{"formula": "tungsten dioxide (WO2)", "sg": "P21/c, No. 14", "xc": "r2SCAN meta-GGA", "mean distance from W to its 7 nearest neighbours [Å]": 2.071}
{"formula": "Ag2Au2Sn", "sg": "Cm, No. 8", "xc": "WC", "density of states within about 0.4 eV of the Fermi level [states/eV per atom]": 0.294}
{"formula": "TaAlSeCl4", "sg": "C2, No. 5", "xc": "r2SCAN meta-GGA", "remark": "without LO-TO splitting", "highest zone-center phonon [cm⁻¹]": 349}
{"formula": "LaFe2C2", "sg": "I4/mmm, No. 139", "case": "+1.5% biaxial strain in the (001) plane", "xc": "GGA-PBEsol", "volume [Å³ per atom]": 12.2}
{"formula": "NaYAs2O7", "sg": "C2, No. 5", "xc": "r2SCAN+D3(BJ)", "remark": "doubtful", "hole mass (harmonic mean over directions) [m_e]": 3.692}
{"formula": "Li2CN2", "sg": "R-3m", "xc": "HSE06 hybrid DFT", "calculated band gap [eV]": 5.24}
{"formula": "Ti3Pt4", "sg": "I4/mmm, No. 139", "xc": "HSE06 hybrid DFT", "lowest optical phonon at the zone centre (negative if imaginary) [cm⁻¹]": 65.54}
{"formula": "Cu5AgSi", "sg": "P4/mmm, No. 123", "xc": "r2SCAN meta-GGA", "formation energy [eV per atom]": 0.09}